1. SiH2(SiH3)-SiH3 + 2 HF (aqueous Si–Si cleavage, Si cluster model), with 3 extra waters treated explicitly, 1 mol L⁻¹ preassembled etchant, direct pathway involving no adduct: ωB97M-V/SMD//B3LYP-D4 (remark: this method missed its lab check) Δ‡G at 25 °C (greatest increase from the reactants or any preceding local minimum) 121.7 kJ/mol, log10 of the pseudo-first-order Eyring rate constant per bond in s⁻¹ at 25 °C and 1 mol/L preassociated etchant -8.5
2. reactant-side complex in the gas-phase protolytic ligand exchange RhCl(CO)2 + HN(CH3)2 → Rh(N(CH3)2)(CO)2 + HCl, spin singlet: ωB97X-D3(BJ) distance between the Rh and Cl atoms whose bond is broken in the reaction 2.33 Å, Mayer bond order of the Rh–Cl bond broken in the reaction 0.70, distance between the H and N atoms whose bond is broken in the reaction 1.02 Å, Mayer bond order of the H–N bond broken in the reaction 0.92, d(Rh–N) for the bond formed by the reaction 2.13 Å, Rh–N Mayer BO (bond made in the reaction) 0.39
3. reaction Ti(N(CH3)2)3Cp(NH)* → Ti(N(CH3)2)2Cp(NH)* + N(CH3)2* on N/Ti-terminated TiN(100): RPBE//rev-vdW-DF2 (remark: this method puts whole depositions too far uphill) reaction energy for separately adsorbed reactants and products -1.30 eV
4. a-InZnO (In:Zn = 1:1), O atom (bonded to 1 In and 3 Zn; 2.97 Å from the defect) at an O vacancy (charge 0; the missing O was bonded to 4 In; nearest metals In at 1.7 Å, In at 2.2 Å, In at 2.3 Å, In at 2.6 Å and Zn at 3.1 Å): HSE06 on r2SCAN geometries (remark: such values missed their lab check; a learned potential made the glass; includes a lasting rearrangement of the glass) ¹⁷O quadrupolar coupling constant C_Q 3.15 MHz
5. C54 TiSi2(001) with one adsorbed Ru atom per cell, 157 Å² surface cell, with a the shortest axis and c the longest: r2SCAN + Boltzmann transport (remark: this method missed its lab check on pure metals; the bare face reconstructs in this cell; includes a change of the whole surface's reconstruction) 1 − p, with p the Fuchs specularity parameter (0 for specular reflection) 0.774, dρ/d(1/t) per surface in the thick-film limit, averaged over transport directions 12.72 μΩ cm nm, thickness-normalized surface resistivity contribution, Δρ·t per surface, thick film, [100] current direction 13.86 μΩ cm nm, thickness-normalized surface resistivity contribution, Δρ·t per surface, thick film, [010] current direction 11.57 μΩ cm nm, defect cross-section for diffuse scattering 80.5 Å², ρt (defective) − ρt (clean), scaled to an areal defect density of 1 nm⁻² 13.22 μΩ cm nm
6. amorphous In-Zn oxide (In:Zn = 5:1), In atom (bonded to 6 O; 3.03 Å from the defect) at interstitial H (charge -1; as H on metal; nearest metals In at 1.9 Å, In at 1.9 Å, In at 2.1 Å, In at 3.0 Å and In at 3.2 Å): LAK on r2SCAN geometries (remark: such values missed their lab check, which had only other elements; a learned potential made the glass; usually not the lowest form at this charge; the sign means little, as η is near 1) indium-115 quadrupolar coupling C_Q -183 MHz
7. pristine W(110) surface, reaction BCl3 → BCl2* + Cl* (dissociative adsorption), surface supercell of 1.13 nm²: RPBE//r2SCAN+rVV10 (remark: not checked against measurements) adsorption energy prior to reaction, negative for binding -0.85 eV, overall reaction energy, from the separated reactants to the product -1.60 eV, product energy referenced to the separated reactants, at the energetically preferred site found -1.64 eV
8. antipolar orthorhombic Pbca ZrO2 with a cerium cation fraction of 6.25%, in-plane cell vectors of the polar phase's (001) plane scaled by -1% biaxial strain, own orientation of lowest energy, one special quasi-random Zr30Ce2O64 cell: LDA (remark: not checked against measurements) energy relative to the polar o-phase (Pca2_1) film -13.2 meV per formula unit
9. 3C-SiC in F-43m, As on Si's site, charge +1, no free-carrier scattering, 1e20 defects/cm³: HSE06 (partly with r2SCAN force constants) + T-matrix and Boltzmann transport (remark: the same calculation in r2SCAN missed its lab check on dopants that give free carriers; the defect's scattering is probably a little low; may not be converged in the phonon mesh) κ_L at 200 K 405 W m⁻¹ K⁻¹, κ_L at 400 K 212 W m⁻¹ K⁻¹, κ_L at 600 K 148 W m⁻¹ K⁻¹
10. InP, substitutional S on the P site (SP), q = +1: r2SCAN mean Bader charge on 3 In atoms at 2.6 Å from the defect centre 0.88 e, net atomic charge from Bader analysis for one In atom 2.7 Å from the center of the defect 0.88 e, mean Bader charge on 11 P atoms at 4.2 Å from the defect centre -0.82 e
11. MoOBr* dissociation to MoO* + Br* over the hexagonal MoSi2(10-11) surface with Si termination: harmonic transition-state theory on rev-vdW-DF2 (remark: this method missed its lab check on barriers; the surface itself rearranges) log10 k_fwd (s⁻¹) at 200 °C 2.2, log10 k_fwd (s⁻¹) at 300 °C 4.0, log10 k_fwd (s⁻¹) at 400 °C 5.3, log10 of the site-normalized backward rate constant in s⁻¹ at unit coverages, 300 °C 6.8
12. gas-phase unimolecular decomposition of the YCl2(NCO) cation to YCl(NCO) + Cl⁺: ωB97M-V//ωB97X-D3(BJ) (remark: not checked against measurements) dissociation energy at 0 K 8.00 eV
13. ZnSe in #216, slip by 1/2[1-10] on the (111) plane, cut between bilayers, i.e. shuffle set: LDA on r2SCAN geometries (remark: not checked against measurements) unstable stacking fault energy γ_usf with relaxation only normal to the slip plane 860 mJ/m²
14. unsaturated bond on a Ga atom bonded to three N atoms, close to the interface of SiO2 on GaN(1-100), 0.7 Å into the GaN from interface 2, total charge 0, reaction: Ga• + H2 → Ga-H + H: RPBE (remark: one path at one site in one model; a doubtful saddle; no saddle lies above both ends; the end was held apart, and is no minimum; not checked against measurements) E_TS − E_FS 0.00 eV
15. gaseous Hf(MeCp)Me(OMe)⁺, singlet, cation of: methoxo(methyl)(methylcyclopentadienyl)hafnium: ωB97X-D3(BJ) net atomic charge of hafnium in the Hirshfeld scheme 0.96 e, net charge on the methylcyclopentadienyl ligand from Hirshfeld population analysis 0.25 e, Hirshfeld charge of the methyl ligand -0.13 e, sum of Hirshfeld atomic charges over the OCH3 ligand -0.08 e
16. bare Cu(111), surface Cu atom (bonded to H and 9 Cu; level with the adsorbate-free surface's top heavy atom; one of 2 alike) beside reacted H2 (split into 2 × H (on Cu)), coverage 1.14 per nm²: r2SCAN on r2SCAN+rVV10 geometries (remark: other products may be lower) initial-state Bader charge of Cu (no core hole) 0.06 e, Bader charge on Cu in the core-hole state, including the charge of the hole 0.54 e